LAK with a full core hole on r2SCAN geometries predicts that an O atom (neighbours In at 2.09 Å (which has 5 O), In at 2.21 Å (6 O), In at 2.22 Å (6 O), In at 2.45 Å (6 O)) in low-density a-InGaZnO$_{4}$ model with ρ = 5.53 g·cm⁻³ (defect-free, quenched sample 2, 1 eV broadening, energy scale calibrated to ZnO's measured peak) (remark: not checked against measurements; a learned potential made the glass) has an absolute height of the 1st of 3 peaks in the oxygen K-edge absorption spectrum of 0.94 Mb, an O K-edge absorption cross section at the 2nd of 3 peaks of 0.76 Mb and a σ$_{peak}$ (O K-edge XAS, peak 3 of 3) of 0.35 Mb.